Calculated properties

Within a mean-field microkinetic model on r²SCAN+rVV10//rev-vdW-DF2 (worse than guessing on published processes), Ru grown by thermal ALD on Ru(10-15) with the Ru(chd)(CO)<sub>3</sub>/O<sub>2</sub>/H<sub>2</sub> sequence (doses: 10 Pa for 2 s then 100 Pa for 10 s then 100 Pa for 10 s, with 5 s purges, chd: 1,3-cyclohexadiene) (remark: this model missed its lab check; every site acts as a step edge in the model; the precursor already loosens a ligand as it lands; the model has no sink for the precursor's carbon, so any that stays limits growth; saturation is unsure, as dense layers rebuild the surface; unlimited, CVD-like growth from an endless supply of gas, with solid C favoured) is found to have a net GPC (Ru, 300 °C) of 3200 atoms/nm² and a net GPC (Ru, 400 °C) of 26000 atoms/nm².